At the HSE06 level, the (11-20) surface of CsTlO2 (#166) (7.1 Å thick film) shows a calculated direct band gap of 3.078 eV.